Simulation summary

P on Si's site with added H near the interface of SiO2 on Si0.75Ge0.25(001) strained to Si, 3.5 Å into the Si0.75Ge0.25 from interface 1 by TASK (remark: one site in one model; one charge is only metastable; the passivant doesn't stay bonded at the defect; the same calculation in HSE06 missed its lab check) → energy of the +2/0 transition level relative to the valence-band edge of Si₀.₇₅Ge₀.₂₅ -0.10 eV, energy of the +1/0 transition level relative to the valence-band edge of Si₀.₇₅Ge₀.₂₅ -0.27 eV